First-principles data

With r2SCAN on r2SCAN+rVV10 geometries, we obtain for the (101) surface of α-cristobalite SiO₂ bearing 2.4 trimethylsiloxy and 2.4 OH groups per square nanometer (remark: one of several forms of this termination) an electronic dielectric constant (in the middle of a thin slab, along its normal) of 2.2.
Calculations on carbon incorporated on the oxygen sublattice adjacent to scandium incorporated on the hafnium sublattice in hafnia (Pca2₁, orthorhombic) (net charge -1, oxygen site of coordination number 3, defect symmetry C1) with r²SCAN (remark: the structure may be metastable in r2SCAN) yield a bond length C-O (at the defect) of 1.549 Å and a net spin moment of 0 μB.
Calculations on the reaction Rh(C2H4)2(acac)* → Rh(CH3C(O)CHC(CH2)O)(C2H4)2* + H* on Rh(211) (acac: acetylacetonate) with harmonic transition-state theory on optB88-vdW//rev-vdW-DF2 (remark: the same calculation in rev-vdW-DF2 missed its lab check on barriers) yield a log10 of the forward rate constant in s⁻¹ (200 °C) of 9.0, a log10 of the forward rate constant in s⁻¹ (300 °C) of 9.5, a log10 of the forward rate constant in s⁻¹ (400 °C) of 10.0, a log10 of the backward rate constant in s⁻¹ (300 °C, per site at unit coverages) of -2.8 and a log10 of the reaction probability per collision from the gas (300 °C) of 0.0.
With rev-vdW-DF2, we obtain for dissociation of adsorbed W(CH₃C(CH₂)(CH₃)N) into W* and CH₃C(CH₂)(CH₃)N* on W(110) (remark: the saddle is mainly another motion than the bond's breaking) a W-C distance in the transition state (breaking bond) of 2.58 Å, a magnitude of the transition state's imaginary frequency (rigid slab) of 73 cm-1, a net Bader charge on the adsorbate in the transition state of -1.37 e and a zero-point correction to the forward barrier of 0.00 eV.
Calculations on a substitutional germanium atom adjacent to interstitial iron in silicon (charge +1, spin 3/2, about Cs symmetry, nucleus: Ge with 4 Si at 2.39 to 2.43 Å and 1 Fe at 2.83 Å, part of the defect, 2.83 Å from the atom with the most spin) with HSE (remark: the isotropic part lacks core polarization) yield an isotropic ⁷³Ge hyperfine coupling a of -2.56 MHz and an axial ⁷³Ge hyperfine coupling b (A∥ = a + 2b) of 0.23 MHz.
Calculations on rock-salt MgO ((111) film at -2% biaxial strain, space group R-3m, pseudocubic axes a ≤ b ≤ c, single domain at 0 K and fixed strain) with GGA-PBEsol (remark: not checked against measurements; r2SCAN+rVV10 misses the rise in permittivity seen in real (Be,Mg)O films) yield a permittivity between fields of ±1 MV/cm (normal to the film) of 9.23, a polarization induced by 1 MV/cm (normal to the film) of 0.73 μC/cm² and an energy density stored at 1 MV/cm (normal to the film) of 0.36 J/cm³.
With B2GP-PLYP-D3(BJ)//ωB97X-D3(BJ), we obtain for the gas-phase ion-pair formation e⁻ + V(SH)2 → V(SH)⁺ + SH⁻ + e⁻ (remark: not checked against measurements) a thermochemical threshold energy at 0 K of 8.24 eV.
Calculations on gaseous PdF2⁻ (doublet, anion of: palladium difluoride) with ωB97X-D3(BJ) yield a Hirshfeld charge on the Pd atom of 0.26 e, a Hirshfeld charge on each F atom of -0.63 e, a Hirshfeld spin population on the Pd atom of 0.95 and a Hirshfeld spin population on each F atom of 0.02.
Calculations on an O atom (of a hydroxyl; neighbours Zn at 2.02 Å (which has 4 O), Zn at 2.05 Å (4 O), In at 2.30 Å (6 O); H at 0.993 Å; 0.99 Å from the defect) at interstitial H (charge +1; as a hydroxyl; nearest metals Zn at 2.3 Å, Zn at 2.4 Å, In at 2.7 Å, In at 2.8 Å and Ga at 2.9 Å) in amorphous oxide with a metal composition of In:Ga:Zn = 4:2:3 with r²SCAN (remark: not checked against measurements; a learned potential made the glass; the structure isn't a minimum in HSE06; includes a lasting rearrangement of the glass; without the cell's charged background, about 0.2 eV higher per unit of positive charge; with the core hole its sign may differ) yield an initial-state O 1s binding-energy shift (relative to its element's mean in the defect-free film) of 0.85 eV and an initial-state O 1s binding-energy shift (relative to the same atom without the defect) of 0.82 eV.
With LAK on r2SCAN geometries, we obtain for an In atom (bonded to 5 O; to 6 O without the defect; 2.48 Å from the defect) at an O vacancy (charge +2; the missing O was bonded to 3 In and 1 Ga; nearest metals Ga at 1.9 Å, In at 2.3 Å, In at 2.5 Å, In at 2.5 Å and In at 3.4 Å) in amorphous In-Ga oxide (In:Ga = 3:1) (remark: such values missed their lab check, which had only other elements; a learned potential made the glass; includes a lasting rearrangement of the glass) a quadrupole coupling C_Q of ¹¹⁵In of -138 MHz.
Calculations on an O atom (bonded to 3 In; to 3 In and 1 Zn without the defect; 2.99 Å from the defect) at an O vacancy (charge 0; the missing O was bonded to 2 In and 1 Zn; nearest metals Zn at 1.7 Å, In at 1.7 Å, In at 2.1 Å, In at 3.2 Å and In at 3.4 Å) in amorphous indium zinc oxide with an atomic In:Zn ratio of 1:1 with HSE06 on r2SCAN geometries (remark: such values missed their lab check; a learned potential made the glass) yield a quadrupole coupling C_Q of ¹⁷O of 5.07 MHz.
Calculations on the reaction O-H* + Ru(acac)2(CO)2 → O-Ru(acac)(CO)2* + Hacac (Ru(acac)2(CO)2 = bis(acetylacetonato)dicarbonylruthenium) on amorphous WO₃ with an OH density of 4.1 nm⁻², as a model of native W oxide (lateral cell area 1.46 nm², under 10 Pa of gas) with transition-state theory on HSE06-D3(BJ)//r2SCAN+rVV10 (remark: r2SCAN+rVV10 missed its lab check on sticking probabilities; a higher saddle may lie on the way; one patch of a glass that a learned potential made; the saddle covers only part of the step) yield a Arrhenius activation energy of the reaction from the adsorbed state (250 °C) of 0.57 eV, a log10 of the rate constant of the reaction from the adsorbed state in s⁻¹ (250 °C) of 7.9, a log10 of the reverse rate constant in s⁻¹ (250 °C) of 8.9 and a log10 of the reaction probability per collision (250 °C) of -1.3.